Computed values

We ran DFT (PBEsol) on RuCo (space group #156) and found that its lattice constant a is 2.614 Å, its lattice constant c is 32.18 Å, its density is 11.16 g/cm³, its mean distance to the nearest neighbour is 2.497 Å and its shortest distance from Ru to another atom is 2.509 Å.
We ran rev-vdW-DF2 on Si4C3Ge (space group P3m1) (at 3 GPa) and found that its lattice constant a is 3.024 Å, its lattice constant c is 12.98 Å, its density is 3.569 g/cm³, its mean distance to the nearest neighbour is 1.945 Å, its shortest distance from Si to its first shell of neighbours is 1.861 Å and its longest distance from Si to its first shell of neighbours is 1.894 Å.